Calculated properties

## substitutional Ag on the Al site at the Σ3 (111)[1-10] symmetric tilt grain boundary of CsCl-type RuAl, one solute per 0.62 nm² of GB, occupying the most loosely packed Al site
DFT (r2SCAN) results
remark: not checked against measurements
segregation energy relative to a substitutional site in bulk RuAl (negative = favorable segregation): -1.33 eV

## α-quartz SiO2 (space group P3221), N_O–N_O center, most stable geometry for each charge state
DFT (r2SCAN) results
remark: the supercell may bias an open shell's anisotropy; depends on the cell's size; not checked against measurements
gradient of formation energy against tensile biaxial strain, (001) plane, charge +1, p-type limit (EF at VBM): 141 meV/%
rate of change of the formation energy with uniaxial-stress tensile strain along [100], q = +1, Fermi energy at the valence band edge, lowest value over orientations: -4 meV/%
max. dE_f/dε over orientations (uniaxial stress ∥ [100], tensile ε > 0, q = +1, EF = E_VBM): 136 meV/%

## diffusion of the pair of substitutional Cu and a vacancy on Si sites along the (112)[1-10] symmetric tilt grain boundary in C11b MoSi2
DFT (r2SCAN) results
remark: not checked against measurements
segregation energy referenced to the identical defect in bulk MoSi2 (negative values favor segregation): -2.05 eV

## Si(100)-(2×1), with one H on each dimer atom, reaction Si-H* + InEt3 → Si-InEt2* + C2H6 (ligand exchange on a hydrogen-ended surface), 1.18 nm² cell
HSE06-D3(BJ)//r2SCAN+rVV10 results
remark: not checked against measurements
ΔE‡ relative to the adsorbed reactants: 0.93 eV
ETS relative to the separated reactants: 0.10 eV
reverse barrier from the adsorbed products: 1.96 eV
overall barrier height including desorption, max(Ej − Ei) over all states i and later states j: 0.93 eV

## elementary step SiH2Cl2* → SiHCl2* + H* on the Co/Si-terminated CoSi(100) surface precovered by 2.6 acac nm⁻², 1.56 nm² cell, acac: acetylacetonate
RPBE//rev-vdW-DF2 results
remark: any barrier to entering the layer is left out
transition-state level on the energy profile, with the gas-phase reactant as zero: 1.27 eV

## Rh(hfac)(CO)2 adsorbed on Rh(211) precovered with 4.5 Si per nm², 1.78 nm² cell, hfac: hexafluoroacetylacetonate
rev-vdW-DF2 results
remark: this method missed its lab check on clean surfaces
adsorbate binding energy (negative = attractive): -3.40 eV

## perovskite-type BaTiO3 co-doped on the Ba sublattice with 1 Bi and 1 Li per 8 formula units, lowest-energy configuration found, zero stress, space group P4mm, pseudocubic axes with a ≤ b ≤ c
DFT (LDA) results
remark: not checked against measurements; includes local shifts around the defects
average a-axis polar displacement of titanium atoms: 0.000 angstrom
mean Ti polar displacement along the b axis: 0.000 angstrom
mean polar off-centring of titanium along the c axis: 0.195 angstrom

## gaseous GaCl2(OtBu), name: (tert-butoxo)dichlorogallium
G0W0@ωB97X-D3(BJ)//ωB97X-D3(BJ) results
binding energy of occupied level 1, counted from the highest, with levels of like energy grouped: 10.8 eV

## a-GaZnO (Ga:Zn = 1:1), O atom (neighbours Ga at 1.86 Å (which has 4 O), Ga at 1.94 Å (3 O), Zn at 1.94 Å (4 O); 3.08 Å from the defect) at an O vacancy (charge 0; the missing O was bonded to 1 Ga and 2 Zn; nearest metals Ga at 1.4 Å, Zn at 1.6 Å, Zn at 2.2 Å, Ga at 3.1 Å and Ga at 3.5 Å), 1 eV broadening, energies calibrated against the measured ZnO peak
LAK with a full core hole on r2SCAN geometries results
remark: such values missed their lab check; a learned potential made the glass
X-ray absorption onset E_onset at the O K edge (0.25 Mb criterion): 532.15 eV
O K-edge XAS centroid (528–548 eV): 538.51 eV
O K-edge XANES peak energy (peak 1 of 2): 534.2 eV
hν at the 2nd of 2 O K-edge absorption maxima: 536.3 eV

## CH2OH on Ru(0001) with 2.0 preadsorbed CH2CHCHCH2 per nm², in-plane cell area 1.02 nm²
rev-vdW-DF2 results
minimum adsorbate–surface C–Ru distance: 2.13 angstrom
minimum adsorbate–surface H–Ru distance: 1.99 angstrom
minimum adsorbate–surface O–Ru distance: 2.30 angstrom
r_max(C–H), adsorbate-internal bonds: 1.15 angstrom
internal C-O bond length of the adsorbate: 1.48 angstrom
internal O-H bond length of the adsorbate: 0.98 angstrom

## amorphous In-Zn oxide (In:Zn = 1:5), O atom (bonded to 4 Zn; 3.49 Å from the defect) at interstitial H (charge +1; as a hydroxyl; nearest metals Zn at 2.4 Å, Zn at 2.5 Å, Zn at 2.5 Å, Zn at 2.6 Å and Zn at 2.6 Å)
LAK on r2SCAN geometries results
remark: such values missed their lab check; a learned potential made the glass; includes a lasting rearrangement of the glass
¹⁷O quadrupole coupling constant (C_Q): -0.84 MHz

## diamond (C), Be_C–Be_C center, most stable geometry for each charge state
DD-r2SCAN results
relaxation volume of the defect with charge 0: 5.9 Å³
slope of the defect formation energy versus biaxial strain in the (001) plane (tensile positive) for charge state 0: -311 meV/%
dE_f/dε for uniaxial stress ∥ [110] (ε > 0 in tension, q = 0, min. over orientations): -234 meV/%
strain derivative of the defect formation energy for uniaxial stress along [110] (tensile strain positive), charge state 0, maximum over defect orientations: -74 meV/%